Calculated properties

Q: What does r2SCAN meta-GGA give for BiMn₂O₆ in #162?
A: The density is 6.88 g/cm³, the energy above competing phases is -7 meV/atom, the cohesive energy is 4.60 eV/atom and the states at Fermi level is 0.10 per eV per atom.

Task: estimate the HSE06 with spin-orbit coupling where it matters, at 300 K result for ZnInON in #29 (carriers: electrons).
Answer: density-of-states mass of the electrons in HSE06 0.14 mₑ

Task: estimate the r²SCAN+U result for Pd₄V₂O₉ in #165.
Answer: magnetic moment 0.00 μB per atom

Task: estimate the HSEsol result for InI2 in Pnna.
Answer: static dielectric constant 13.7

Q: What does r²SCAN+rVV10 give for ordered Mg₀.₄Hg₀.₂Zn₀.₄Se in #5?
A: The volume is 25.0 Å³ per atom.

Q: What does r2SCAN meta-GGA give for BaMg₂O₃ in #71 (temperature: 900, carriers: electrons, doping: 19)?
A: The longitudinal modulus, as AMSET was given it is 208 GPa.

Task: estimate the G0W0 with the Wannier-Mott model (from r²SCAN) result for CuAu-I ordered In₀.₅Ga₀.₅As in #115 (remark: with the binding by the Wannier-Mott model).
Answer: computed optical gap by G0W0 and the Bethe-Salpeter equation 0.65 eV and energy of the lowest direct exciton by G0W0 and the Bethe-Salpeter equation 0.65 eV
As measured, In0.5Ga0.5As (alloy) has a band gap of 0.8 eV (polycrystal, 100 K, direct, n = 5e16 to 2.5e18 cm-3, photoconductivity).

Q: What does r²SCANh give for beta-Mg₂Si?
A: The computed least direct gap is 2.90 eV, the density is 2.01 g/cm³ and the energy above competing phases is -89 meV/atom.
In experiments on Mg2Si (Fm-3m), the smallest direct gap is 2.17 eV and the density is 1.988 g/cm³ (CaF2 type).

Q: What does HSE06 hybrid DFT give for Pb5ZrTi4O15 in Cmm2?
A: The magnetic moment is 0.00 μB per atom.

Task: estimate the r2SCAN meta-GGA result for chalcopyrite ZnSnAs₂.
Answer: hydrostatic piezoelectric coefficient 0.0 pC/N, largest piezoelectric shear coefficient 2.1 pC/N and largest coupling of a shear thickness vibration 0.1 %

Task: estimate the AMSET without the carriers' screening of phonons (r²SCAN's bands fitted to HSE06's, with spin-orbit coupling) result for β-KSiH₃.
Answer: share of polar phonons in the pure crystal's scattering of electrons at 600 K 97 %, ratio of the best axis's peak power factor with electrons at 600 K by AMSET to the worst axis's at that doping 1.7, peak power factor with electrons at 600 K by AMSET along the best axis 5.9 μW/(cm K²), conductivity with 10¹⁹ electrons per cm³ at 600 K by AMSET 5 S/cm and mobility with 10¹⁹ electrons per cm³ at 600 K by AMSET 3 cm²/(V s)

Task: estimate the Boltzmann equation in the hybrid HSE06 result for Zr₃O₃N₂ in #63.
Answer: share of the lattice thermal conductivity that is tunnelling between modes at 300 K by the Boltzmann equation in HSE06 2.79 %, ratio of the best direction's lattice thermal conductivity to the worst's at 300 K by the Boltzmann equation in HSE06 1.41, lattice thermal conductivity in its worst direction at 300 K by the Boltzmann equation in HSE06 12.77 W/(m K), mean width of the phonons, as a share of their frequency, at 300 K by the Boltzmann equation in HSE06 1.59 % and mean lattice thermal conductivity in HSE06 at 300 K 15.7 W/(m K)

Task: estimate the r2SCAN meta-GGA result for CrPt₅ in #65.
Answer: magnetic moment 0.00 μB per atom

Task: estimate the rev-vdW-DF2 result for LaN₂ in #15.
Answer: density 6.39 g/cm³, energy above competing phases -71 meV/atom and states at Fermi level 0.52 per eV per atom

Q: What does HSE06 hybrid DFT give for LiSbO₃ in #161?
A: The magnetic moment is 0.00 μB per atom.

Q: What does r2SCAN meta-GGA give for LiSrP in #194?
A: The volume is 22.2 Å³ per atom.